Compound	Case	Method	Remark	EB, positive when bound, relative to interstitial F 5.1 Å deep in amorphous InGaZnO4, EF = E_VBM of amorphous InGaZnO4 [eV]	F binding energy relative to interstitial F 5.1 Å into a-InGaZnO4, positive if bound, EF at midgap of a-InGaZnO4 [eV]
defect complex of an oxygen vacancy and an added fluorine atom near the a-SiO2/a-InGaZnO4 heterointerface	within non-crystalline InGaZnO4, 1.2 Å from interface no. 2	HSE06	one site in one model; includes a wider rearrangement of the stack; a lower structure may be missing; not checked against measurements	-0.56	2.06